Simulation summary

orthorhombic CaCl2 (Pnnm)
functional: GW (G0W0 from PBE)
theoretical smallest valence-to-conduction band gap at the same k-point: 8.664 eV
observed: band gap 10.5 eV (single crystal, XPS and quantum yield)